DFT results

Task: estimate the HISS result for Ni2In2SnSb (P-4m2, No. 115) (on the lattice of Au2In2SnSb).
Answer: calculated bandgap energy 0.00 eV

Task: estimate the HSE06 result for In4AlGaP2As4 (Cm, No. 8).
Answer: calculated bandgap energy 0.96 eV

Task: estimate the PBEsol result for IrIn6 (P4/mmm, No. 123) (+3% biaxial strain in the (110) plane, other dimensions held).
Answer: calculated bandgap energy 0.00 eV

Task: estimate the PBEsol result for Sn3NO4F3 (R3, No. 146).
Answer: calculated bandgap energy 1.63 eV

Q: What does r2SCAN give for In3BN2P2 (P-4m2, No. 115) (+1.5% biaxial strain in the (001) plane, other dimensions held)?
A: The calculated bandgap energy is 0.00 eV.

Q: What does HSE06 give for Na2LiSbSe4 (I-4, No. 82)?
A: The calculated bandgap energy is 2.48 eV.

Task: estimate the LDA result for Mg8Cu2AlZn (P422, No. 89) (+0.5% uniaxial strain along [001]).
Answer: calculated bandgap energy 0.00 eV

Q: What does HSE06 give for CsRb2KS2 (P-4m2, No. 115) (+3.6% uniaxial strain along [100])?
A: The calculated bandgap energy is 2.83 eV.